Calculated properties

When a film, in (111) orientation, of MoO2 (molybdenum dioxide) (about 8 Å thick, with Se for the outermost O) is calculated with PBEsol+SOC, the WF is 4.91 eV.

We ran HSE06 hybrid DFT on the (10-10) surface of Zr3RuRh2 (space group P-3m1) (15.9 Å film) and found that its WF is 3.67 eV.

We ran MS1 on the (010) surface of MoAs2 (space group Cmc21) (11.7 Å film) and found that its WF is 4.75 eV.

We ran GGA-PBEsol on In1 Ir2 Ti1 (110) (space group P4/mmm) (4.2 Å film) and found that its WF is 4.59 eV.